Computed values

When the reaction O-H* + Sn(hmds)2 → O-Sn(hmds)* + SiMe3(NHSiMe3) (first ligand exchange; hmds = bis(trimethylsilyl)amido) on hydroxylated rutile SnO2(110) (4.7 terminal OH nm⁻², 4.7 bridging OH nm⁻²) (surface supercell of 1.29 nm²) is calculated with r2SCAN+rVV10 (remark: other bonds change too; sensitive to the slab's thickness), the product-state bond length of the newly formed Sn–O bond is 2.03 Å.